Simulation summary

Within rev-vdW-DF2, Ru(Me-amd)2 adsorbed on Ru(0001) (Me-amd: N,N'-dimethylacetamidinate) (remark: this method missed its lab check) is found to have a formation energy (against Ru(s), CH4(g), NH3(g) and H2(g)) of 6.48 eV.